First-principles data

r²SCAN+rVV10 run on Ge2SSe (space group Pmn2_1), +1.6% biaxial strain in the (010) plane finished: direction-averaged hole mass mh (harmonic mean) = 2.420 m_e
rVV10 run on CH7N7O4 (space group Pc), +2.4% biaxial strain in the (001) plane (remark: doubtful) finished: direction-averaged hole mass mh (harmonic mean) = 4.882 m_e
TASK run on Al2SSeTe (space group P1), P1 order with 62% unlike pairs finished: direction-averaged hole mass mh (harmonic mean) = 1.049 m_e, optical transition energy (median) = 7.109 eV
rVV10 run on C6H6N2O4S (space group Cc), at 3 GPa (remark: doubtful) finished: direction-averaged hole mass mh (harmonic mean) = 2.273 m_e
GGA-PBEsol run on SnLa2SrO6 (space group R3), -1% biaxial strain in the (0001) plane (remark: doubtful) finished: direction-averaged hole mass mh (harmonic mean) = 1.786 m_e
r²SCAN run on CdLi2Te2 (space group P2_1/m) (remark: doubtful) finished: direction-averaged hole mass mh (harmonic mean) = 0.499 m_e
rVV10 run on C3H6CrN2O6 (space group P2_1/m), -1.5% biaxial strain in the (001) plane (remark: doubtful: the cell isn't fully relaxed) finished: direction-averaged hole mass mh (harmonic mean) = 4.692 m_e, E_strained − E_unstrained = 0.514 meV per atom, avg. in-plane stress (+ = tension) = -0.445 GPa
r²SCAN+rVV10 run on Bi2ThLi2 (space group P-3m1), at 2 GPa finished: direction-averaged hole mass mh (harmonic mean) = 0.277 m_e